Mn2Pt9Bi [P4/mmm] | r²SCAN | abs(C$_Q$) for Bi 188 MHz | highest zero-field quadrupole resonance frequency of the Bi nuclei 31.3 MHz
Hf2Ir5Ga [Pbam] | r²SCAN | perceptual lightness L* 76 | CIELAB a* -1 | CIELAB yellow-blue coordinate b* -2 | metric chroma C*$_{ab}$ 3